Calculated properties

- rhombohedral SrRhCl6 (R-3m, No. 166): SevenNet-0 (machine-learned potential) lowest zone-centre optic mode frequency (negative when imaginary) 28.76 1/cm
- cubic Cs2KVBr6 (Fm-3m, No. 225), spins alternating (111) planes: r²SCAN largest atomic spin magnetic moment 1.962 μ_B
- hexagonal Zn3PdGa2Al3 (P-62m, No. 189): HSE06 calculated band gap E_g 0.00 eV
- orthorhombic V2NiAl2B2 (Cmmm, No. 65), -2% biaxial strain in the (001) plane: r²SCAN distance from vanadium to the furthest atom in its first coordination sphere 2.236 Å, out-of-plane strain normal to (001) 1.524 %
- rhombohedral HgZnSSe (R3m, No. 160): PBEsol elastic tensor component C33 107.4 GPa, elastic tensor component C44 19.03 GPa, Poisson's ratio (Voigt–Reuss–Hill average) 0.347, longitudinal wave speed c_L in a polycrystal 3.716 km s⁻¹, v_t (polycrystal) 1.800 km s⁻¹, Debye temperature from elastic constants 209.1 K
- TaTi2S2Se4 (Cm), on the lattice of TaSn2S2Se4: PBEsol mean density of states in a window of roughly ±0.2 eV centred on E_F 0.695 states/eV per atom, spin polarization near E_F 62.77 %, largest atomic spin magnetic moment 0.421 μ_B
- SbAs5S3Se6 (Cm): HSEsol calculated band gap E_g 0.91 eV
- half-Heusler TiPtGe, +2.4% shear strain between [001] and [110]: MACE-MPA-0+D3(BJ) (machine-learned potential) E_strained − E_unstrained 2.084 meV per atom, shear stress σ_s 1.601 GPa
- monoclinic stannous sulfide (P21/m, No. 11), +2% biaxial strain in the (001) plane, other dimensions held: rev-vdW-DF2 calculated minimum direct energy gap 0.972 eV [measured: unstrained SnS (α, orthorhombic): smallest direct gap = 1.3 eV]
- orthorhombic LiNaBi2Te4 (Imma, No. 74), Imma order with 62% unlike pairs: SevenNet-l3i5 (machine-learned potential) bulk elastic modulus 30 GPa
- orthorhombic Pt7Ge4 (Imm2, No. 44), on the lattice of Ni7Ge4: r²SCAN mean nearest-neighbour (NN) spacing 2.357 Å, avg. 1NN shell distance (Pt site) 2.614 Å
- triclinic C8H6P2O2Te4 (P-1, No. 2), at 1.5 GPa: rVV10 V/N 14.6 Å³ per atom
- rhombohedral GePTe3 (R-3, No. 148): MACE-MPA-0+D3(BJ) (machine-learned potential) lowest zone-centre optic mode frequency (negative when imaginary) 53.62 1/cm
- cubic VCu3 (Fm-3m, No. 225): PBEsol mean density of states in a window of roughly ±0.2 eV centred on E_F 0.549 states/eV per atom, mean Fermi velocity ⟨v_F⟩ 2.834 10⁵ m/s, G_H 59.87 GPa, modulus of elasticity (Hill average) 161.9 GPa, Poisson's ratio (Voigt–Reuss–Hill average) 0.352
- monoclinic NaTiSe4 (P21/c, No. 14), +1% biaxial strain in the (010) plane: r²SCAN calculated minimum direct energy gap 1.189 eV
- cubic Au3Sn (Fm-3m, No. 225): SCAN V/N 18.8 Å³ per atom
- rhombohedral In3Ga4SbAs6 (R3m, No. 160): HSE06 (remark: doubtful: it includes the strain energy of another functional's geometry) E_form -0.37 eV per atom
- monoclinic NbOBrI2 (C2/m, No. 12), -0.5% biaxial strain in the (010) plane: r2SCAN+D3(BJ) V/N 29.1 Å³ per atom
- Ge7Si (P-43m): r²SCAN cell parameter a 5.642 Å, crystal density 4.961 g/cc, mean nearest-neighbour (NN) spacing 2.429 Å
- Ba2LiAuIn4 (Amm2): PET-OMat-S (machine-learned potential) G_H 13.91 GPa, modulus of elasticity (Hill average) 36.53 GPa, Poisson's ratio (Voigt–Reuss–Hill average) 0.313, longitudinal wave speed c_L in a polycrystal 2.803 km s⁻¹, v_t (polycrystal) 1.462 km s⁻¹, Debye temperature from elastic constants 156.9 K
- hexagonal LiICl2 (P63/mmc, No. 194), at 0.5 GPa: HSE06 electron effective mass 0.52 m0
- orthorhombic La3Rh2InGa2 (Amm2, No. 38): PBEsol+DMFT largest local d moment surviving at long times in the paramagnet 0.041 μ_B, highest instantaneous on-site magnetic moment of the d electrons 1.183 μ_B, mass enhancement factor 1.027
- orthorhombic lanthanum manganese oxide (Imma, No. 74): PBEsol mean density of states in a window of roughly ±0.2 eV centred on E_F 0.250 states/eV per atom, spin polarization near E_F -15.11 %, largest atomic spin magnetic moment 3.368 μ_B [measured: LaMnO3 (Pnma): ordered moment = 3.7 μB (for Mn)]
- orthorhombic BeAg2SnTe4 (Ama2, No. 40): MACE-MPA-0 (machine-learned potential) E_form -0.18 eV per atom